DFT results

According to DFT-HSE06, Pb₈SeS₅Te₂ [Fmm2] (remark: doubtful: the cell's symmetry or starting geometry may have kept it from a lower structure) has a mixing enthalpy with respect to Fmmm Pb₄Se₃Te and Fmmm Pb₄S₃Te of 3.554 meV/atom.

At the HSE03 level, the (10-10) surface of Ca3CuIn3Si2 [P-62m] (6.2 Å film) shows a density of electronic states g(E) within roughly 0.2 eV on either side of the Fermi level of 0.676 states/eV per atom.

According to SOGGA11, the point defect Va_F× (next to 1 Al) in Na₂MgAlF₇ [Imma] (44 atoms per supercell, pure elements as reference) (remark: doubtful: it includes the strain energy of another functional's geometry) has a formation enthalpy of 6.60 eV.

At the r2SCAN+SOC level, the (0 0 1) surface plane of ZrB₁₂ [Fm3̄m] (film thickness 3.7 Å) shows a surface formation energy of 3.85 J m-2.

At the DFT-r2SCAN level, the point defect Va_Te× (next to 3 Sn) in a sheet of SnZnTe₂ (periodic cell with 36 atoms) (remark: doubtful) shows an electron affinity of 5.05 eV.

At the N12 level, the (010) surface of Co3PdNi6 [P21/m] (7.0 Å film) shows an E_vac − E_F of 4.52 eV.

According to SCAN+rVV10, the point defect Va_Ge× (site 2 of 5) in Sn₅Ge₅Si₆ [P1] (32 atoms per supercell, pure elements as reference) (remark: doubtful: it includes the strain energy of another functional's geometry) has a formation enthalpy of 1.11 eV.

According to DFT-PBEsol, the (1 0 0) surface plane of SrPd₂Si₂ [I4/mmm] (film thickness 8.5 Å) has an E_vac − E_F of 3.85 eV.